DFT results

Within PBEsol, randomly placed Ir vacancies in IrAl (Pm-3m) (6.1 per 100 lattice sites, or 12% of the Ir sites) is found to have a typical Ir–Ir nearest-neighbor distance of 2.94 Å, a typical nearest-neighbor distance from Ir to Al of 2.55 Å and a typical Al–Al nearest-neighbor distance of 2.86 Å.
Within PBEsol, a-Al3Ir (prepared by the melt-quenching technique) (remark: a learned potential made the glass) is found to have a typical Ir–Ir nearest-neighbor distance of 3.05 Å, a typical nearest-neighbour distance from Ir to Al of 2.46 Å and a typical Al–Al nearest-neighbor distance of 2.66 Å.
A random distribution of iridium vacancies in IrSi (No. 62) (concentration 12% on the iridium sublattice, 6.0 per 100 sites overall) was studied in PBEsol, where its typical Ir–Ir nearest-neighbor distance equals 2.83 Å, its typical nearest-neighbor distance from Ir to Si equals 2.38 Å and its typical Si–Si nearest-neighbor distance equals 2.69 Å.